[TM] Pb5SSe2Te2 [R3m] (remark: doubtful: it includes the strain energy of another functional's geometry): energy relative to the R-3m ordering with 29% unlike pairs = -0.038 meV per atom